DFT results

clean ruthenium (0001) surface, reaction Ru(tmm)(CO)3 → Ru(tmm)(CO)2* + CO* (Ru(tmm)(CO)3 = tricarbonyl(trimethylenemethane)ruthenium) at a full inhibitor layer of trichloro(propyl)silane (bound by Si(nPr)Cl3 → SiC3H7Cl* + 2 Cl*; 1.3 per nm²), less one molecule per cell,, 1.57 nm² cell
functional: optB88-vdW//r²SCAN+rVV10
remark: not checked against measurements; the inhibitors move aside, over an unknown barrier
apparent activation energy relative to the separated reactants: -3.20 eV
increase in TS energy caused by the inhibitor, relative to the uninhibited surface, each at its best site: -0.05 eV
ΔE, separated reactants → adsorbed products: -3.38 eV

amorphous HfO2 with 6.7×10¹⁴ OH/cm², reaction [C4H9O3P]H* + Ru(EtCp)2 → [C4H9O3P]Ru(EtCp)* + EtCpH (Ru(EtCp)2 = bis(ethylcyclopentadienyl)ruthenium) at a full inhibitor layer of butylphosphonic acid (bound by BuPO3H2 + OH* → PC4H10O3* + H2O; 3.3 per nm²), less one molecule per cell,, 1.19 nm² cell
functional: optB88-vdW//r²SCAN+rVV10
remark: not checked against measurements; from a constrained structure, not a true saddle; one patch of a glass that a learned potential made
apparent activation energy relative to the separated reactants: 1.18 eV
ETS − EIS, with the adsorbed state as initial state (IS): 2.73 eV

bare W(110), reaction MoCl5 → MoCl4* + Cl* at a full inhibitor layer of acetylacetone (enol) (bound by Hacac → C5H7O2* + ½ H2; 2.7 per nm²), 1.48 nm² cell
functional: r²SCAN+rVV10
remark: not checked against measurements; an unconfirmed saddle; other bonds change too; the inhibitors move aside, over an unknown barrier
apparent activation energy relative to the separated reactants: -1.21 eV
ETS − EIS, with the adsorbed state as initial state (IS): 0.50 eV
increase in TS energy caused by the inhibitor, relative to the uninhibited surface, each at its best site: 5.55 eV

densified glassy SiO2, reaction Si-O + H2O → Si-OH + H-O of one molecule with one Si-O bond, at one 1.64 Å bond picked for a low product, with the attacked Si bonded to 4 O, and the leaving O to 2 Si at an angle of 123° to the bond
functional: rev-vdW-DF2 on r²SCAN+rVV10 geometries
remark: barely checked against measurements; the glass is a bond-switching model; probably about 0.2 eV too low, to judge by coupled cluster on molecules
reaction barrier measured from the free molecule and the empty glass: 0.94 eV
barrier to reaction from the molecule's energetically most favourable state beside the bond: 0.88 eV

amorphous Al2O3 with 7.2×10¹⁴ OH/cm², reaction [C5H7O2]* + Ru(EtCp)2 → EtCp* + [C5H7O2]Ru(EtCp)* (Ru(EtCp)2 = bis(ethylcyclopentadienyl)ruthenium) at a full inhibitor layer of acetylacetone (enol) (bound by Hacac + OH* → C5H7O2* + H2O; 3.6 per nm²), less one molecule per cell,, 1.11 nm² cell
functional: ωB97M-V//r²SCAN+rVV10
remark: not checked against measurements; from a constrained structure, not a true saddle; one patch of a glass that a learned potential made; the slab has a lower form
apparent activation energy relative to the separated reactants: 5.24 eV
ETS − EIS, with the adsorbed state as initial state (IS): 6.11 eV

a-Si3N4 with 4.3 NH2/nm² and 4.3 NH/nm², reaction Mo(CO)6 → Mo(CO)5* + CO at a full inhibitor layer of methanesulfonic acid (bound by MeSO3H + NH2* → CH3SO3* + NH3; 3.4 per nm²), less one molecule per cell,, 1.16 nm² cell
functional: rev-vdW-DF2//r²SCAN+rVV10
remark: not checked against measurements; its edge-sharing tetrahedra may be unusually reactive; one patch of a glass that a learned potential made; the slab has a lower form
apparent activation energy relative to the separated reactants: 1.01 eV
ETS − EIS, with the adsorbed state as initial state (IS): 1.59 eV
increase in TS energy caused by the inhibitor, relative to the uninhibited surface, each at its best site: 0.34 eV
ΔE, separated reactants → adsorbed products: 0.56 eV
ΔE_rxn (separated reactants → separated products): 0.67 eV